crystal, space group, method, worst-axis ρ_0λ [×10⁻¹⁶ Ω m²], transport spin polarization P_t [%]
rhombohedral Zr-Ta-Co compound ZrTa2Co9, R-3m, DFT-r2SCAN, 16.7, 26